DFT results

Formula; Space group; System; Method; Remark; Isotropic ¹²⁵Te hyperfine coupling a [MHz]; Axial ¹²⁵Te hyperfine coupling b (A∥ = a + 2b) [MHz]
zinc-blende GaAs; F-43m; Ga on As's site next to Te on As's site, charge 0, spin 1/2, about Cs symmetry, nucleus: Te with 4 Ga at 2.67 to 2.77 Å, part of the defect, 3.94 Å from the atom with the most spin; HSE; "the isotropic part lacks core polarization; in a test radical the isotropic part was over 25% off the all-electron value"; -186; -56.9